Crystal  Space group  Functional  Remark  Excess enthalpy over a mechanical mixture of F-43m AlAs and F-43m AlSb [meV atom⁻¹]
Al4As3Sb  P-43m, cubic  WC  doubtful: it includes the strain energy of another functional's geometry  26.88